Computed values

crystal & space group & system & functional & remark & result \\
\hline
diamond cubic Si & Fd-3m & Sb on Si's site next to interstitial Si, net spin 0 μB at charge +1 and 1 μB at charge 0, in a metastable form at charge +1 and 0 & DD-r2SCAN & such values missed their lab check & ΔE_rel at q = +1, initial geometry q = 0 0.07 eV; Huang–Rhys S of the final charge state +1 after a vertical transition at the geometry of charge state 0 3.8; ħω_eff, charge state q = +1, along the +1/0 configuration coordinate 20 meV; ΔE_rel at q = 0, initial geometry q = +1 0.07 eV; Huang–Rhys S of the final charge state 0 after a vertical transition at the geometry of charge state +1 3.6; ħω_eff, charge state q = 0, along the +1/0 configuration coordinate 20 meV \\
4H-SiC & - & Fe_Si, on the hexagonal site of Si, net spin 4 μB at charge 0 and 5 μB at charge -1 & r²SCAN & such values missed their lab check & ΔE_rel at q = 0, initial geometry q = -1 0.26 eV; Huang–Rhys S of the final charge state 0 after a vertical transition at the geometry of charge state -1 3.8; ħω_eff, charge state q = 0, along the 0/-1 configuration coordinate 56 meV; ΔE_rel at q = -1, initial geometry q = 0 0.30 eV; Huang–Rhys S of the final charge state -1 after a vertical transition at the geometry of charge state 0 4.2; ħω_eff, charge state q = -1, along the 0/-1 configuration coordinate 61 meV \\